According to r2SCAN+U, NiP2O7 in P21 has a strongest infrared line of 972 cm-1, a strongest infrared line's intensity of 2805 km/mol, a total infrared intensity of 14096 km/mol and a highest polar longitudinal frequency of 1192 cm-1. At the r2SCAN and HSE06 level, BaNd2CuO5 in P4/mbm shows a strongest infrared line of 248 cm-1, a strongest infrared line's intensity of 1447 km/mol, a total infrared intensity of 6852 km/mol and a highest polar longitudinal frequency of 652 cm-1. According to r2SCAN meta-GGA, YIn(BO₃)₂ in R3̄ has a strongest infrared line of 1228 cm-1, a strongest infrared line's intensity of 5508 km/mol, a total infrared intensity of 8666 km/mol and a highest polar longitudinal frequency of 1379 cm-1. At the r2SCAN meta-GGA level, merwinite (Ca₃MgSi₂O₈) shows a strongest infrared line of 927 cm-1, a strongest infrared line's intensity of 787 km/mol, a total infrared intensity of 9301 km/mol and a highest polar longitudinal frequency of 1075 cm-1. At the r2SCAN and HSE06 level, Cu(NO₃)₂ in Pmn2₁ shows a strongest infrared line of 1282 cm-1, a strongest infrared line's intensity of 1897 km/mol, a total infrared intensity of 5147 km/mol and a highest polar longitudinal frequency of 1548 cm-1. According to r2SCAN and HSE06, KOsF₆ in R3̄ has a strongest infrared line of 610 cm-1, a strongest infrared line's intensity of 854 km/mol, a total infrared intensity of 1614 km/mol and a highest polar longitudinal frequency of 681 cm-1. According to r2SCAN+U and HSE06, Ca₄MnF₁₀ in R3̄m has a strongest infrared line of 273 cm-1, a strongest infrared line's intensity of 1726 km/mol, a total infrared intensity of 4078 km/mol and a highest polar longitudinal frequency of 480 cm-1. According to r2SCAN+rVV10 and r2SCAN, MgTe in R3̄m has a strongest infrared line of 248 cm-1, a strongest infrared line's intensity of 365 km/mol, a total infrared intensity of 440 km/mol and a highest polar longitudinal frequency of 298 cm-1. Measurements on MgTe (phase not stated) find a zone-centre LO phonon of 292 cm⁻¹ (300 K, Raman spectroscopy). At the r2SCAN meta-GGA level, Bi₃O₄Br in Pnna shows a strongest infrared line of 527 cm-1, a strongest infrared line's intensity of 1211 km/mol, a total infrared intensity of 6909 km/mol and a highest polar longitudinal frequency of 630 cm-1. At the r2SCAN meta-GGA level, K₂Pt(NO₂)₃Cl₃ in P2₁/m shows a strongest infrared line of 1569 cm-1, a strongest infrared line's intensity of 1260 km/mol, a total infrared intensity of 5267 km/mol and a highest polar longitudinal frequency of 1595 cm-1. According to r2SCAN meta-GGA, La₃WO₆(BO₃) in P6₃ has a strongest infrared line of 1286 cm-1, a strongest infrared line's intensity of 2476 km/mol, a total infrared intensity of 13930 km/mol and a highest polar longitudinal frequency of 1321 cm-1. According to r2SCAN meta-GGA, Rb₂UO₄ in I4/mmm has a strongest infrared line of 424 cm-1, a strongest infrared line's intensity of 3989 km/mol, a total infrared intensity of 6568 km/mol and a highest polar longitudinal frequency of 766 cm-1. At the r2SCAN and PBEsol+U level, PdCrGeO₆ in P4₂nm shows a strongest infrared line of 652 cm-1, a strongest infrared line's intensity of 2872 km/mol, a total infrared intensity of 10110 km/mol and a highest polar longitudinal frequency of 789 cm-1. According to r2SCAN meta-GGA, Zn₃ScAlO₆ in R3m has a strongest infrared line of 316 cm-1, a strongest infrared line's intensity of 2437 km/mol, a total infrared intensity of 7607 km/mol and a highest polar longitudinal frequency of 736 cm-1. According to r2SCAN meta-GGA, La₂Zn₂O₅ in Pnma has a strongest infrared line of 313 cm-1, a strongest infrared line's intensity of 959 km/mol, a total infrared intensity of 7089 km/mol and a highest polar longitudinal frequency of 593 cm-1. According to r2SCAN+rVV10 and r2SCAN, WS₂ in P6̄m2 has a strongest infrared line of 356 cm-1, a strongest infrared line's intensity of 5.49 km/mol, a total infrared intensity of 8.13 km/mol and a highest polar longitudinal frequency of 442 cm-1. According to r2SCAN meta-GGA, Ca₂AgSbS₄ in Fmm2 has a strongest infrared line of 254 cm-1, a strongest infrared line's intensity of 678 km/mol, a total infrared intensity of 4020 km/mol and a highest polar longitudinal frequency of 324 cm-1. According to DFT (PBEsol), M-type GdTaO₄ has a strongest infrared line of 528 cm-1, a strongest infrared line's intensity of 1364 km/mol, a total infrared intensity of 6237 km/mol and a highest polar longitudinal frequency of 810 cm-1. According to r2SCAN+U and PBEsol+U, Sr₅Mn₅O₁₃ in P4/m has a strongest infrared line of 534 cm-1, a strongest infrared line's intensity of 6073 km/mol, a total infrared intensity of 26281 km/mol and a highest polar longitudinal frequency of 718 cm-1. At the r2SCAN meta-GGA level, B-V2O5 in C2/c shows a strongest infrared line of 146 cm-1, a strongest infrared line's intensity of 6422 km/mol, a total infrared intensity of 17462 km/mol and a highest polar longitudinal frequency of 1008 cm-1. According to r2SCAN+rVV10 and r2SCAN, SrGe₂F₆ in C2/m has a strongest infrared line of 372 cm-1, a strongest infrared line's intensity of 719 km/mol, a total infrared intensity of 2496 km/mol and a highest polar longitudinal frequency of 591 cm-1. At the r2SCAN and HSE06 level, ZnMnS₂ in P3m1 shows a strongest infrared line of 262 cm-1, a strongest infrared line's intensity of 393 km/mol, a total infrared intensity of 1053 km/mol and a highest polar longitudinal frequency of 348 cm-1. At the r2SCAN meta-GGA level, Ag5BiF8 in I-4 shows a strongest infrared line of 175 cm-1, a strongest infrared line's intensity of 1212 km/mol, a total infrared intensity of 3624 km/mol and a highest polar longitudinal frequency of 342 cm-1. According to r2SCAN+rVV10 and r2SCAN, Cd₃Te₂S in P3m1 has a strongest infrared line of 193 cm-1, a strongest infrared line's intensity of 421 km/mol, a total infrared intensity of 1180 km/mol and a highest polar longitudinal frequency of 284 cm-1.